Computed values

## trigonal B4In3 (P-3m1)
DFT-PBEsol results
crystal density: 6.08 g/cm^3
N(E_F): 0.22 per eV per atom

## tetragonal Be2O4Si (I-4)
DFT-r2SCAN results
crystal density: 3.07 g/cm^3
energy relative to competing phases: 109 meV/atom
cohesive energy E_c: 6.28 eV per atom
measured: Be2O4Si (phenacite, R-3): density = 3 g/cm³